Q: What does transition-state theory on HSE06-D3(BJ)//r2SCAN+rVV10 with a ωB97M-V cluster correction give for the reaction Ge-O-H* + InMe3 → Ge-O-InMe2* + CH4 (next cycle's ligand exchange; following O-H* + GeCl4 → O-GeCl3* + HCl and then O-GeCl3* + H2O → O-GeCl2(OH)* + HCl and then O-GeCl2(OH)* + H2O → O-GeCl(OH)2* + HCl and then O-GeCl(OH)2* + H2O → O-Ge(OH)3* + HCl; the grafted Ge is bonded to one O of the surface) on α-cristobalite SiO2(101) with a single-silanol surface concentration of 4.9 × 10¹⁴ cm⁻² (1.63 nm² cell) (remark: r2SCAN+rVV10 missed its lab check on barriers)?
A: The log10 of the rate of crossing the barrier in s⁻¹ (from the gas at 1 Torr, per free site, 100 °C) is 2.4, the log10 of the rate of crossing the barrier in s⁻¹ (from the gas at 1 Torr, per free site, 200 °C) is 2.0, the log10 of the rate of crossing the barrier in s⁻¹ (from the gas at 1 Torr, per free site, 300 °C) is 1.7, the log10 of the rate of crossing the barrier in s⁻¹ (from the gas at 1 Torr, per free site, 400 °C) is 1.6, the log10 of the rate constant of crossing the barrier in s⁻¹ (from the adsorbed state, 100 °C) is 2.8 and the log10 of the rate constant of crossing the barrier in s⁻¹ (from the adsorbed state, 200 °C) is 4.8.

Q: What does r2SCAN on r2SCAN+rVV10 geometries give for a surface Hf atom (bonded to 3 O and 4 F, and to Cl of the adsorbate; 2.7 Å below the adsorbate-free surface's top heavy atom) beside intact adsorbed HCl on a-HfO2 (6.7 F/nm²) (coverage 0.84 per nm²) (remark: one small patch, and a learned potential made the glass; the surface is metastable, as it has a lower form; at best metastable, as a reacted form is lower)?
A: The Bader charge of Hf (ground state) is 2.69 e and the Bader charge of Hf (with the core hole, counting its charge) is 2.85 e.